Simulation summary

Crystal, Space group, Theory, Remark, Calculated bandgap [eV]
Sr2ZrF8, C2/m, HSE06 hybrid DFT, -, 7.73
TbCr3B4O12, "R32, No. 155", HSE06 hybrid DFT, 4f levels left out, 4.81
lithium calcium fluoride (Li2Ca5F12), "C2/m, No. 12", HSE06 hybrid DFT, -, 8.64
MgBa2O2Cl2, "I4/mmm, No. 139", HSE06 hybrid DFT, -, 4.78
chromium titanium sulfide (CrTi4S8), "C2/m, No. 12", r2SCAN meta-GGA, -, 0.00
mercury manganese fluoride (Hg2MnF8), "C2/m, No. 12", HSE06 hybrid DFT, -, 3.65
ScAg3Al2 intermetallic, "P63/mmc, No. 194", r2SCAN meta-GGA, -, 0.00
KHF, "C2/m, No. 12", HSE06 hybrid DFT, -, 8.06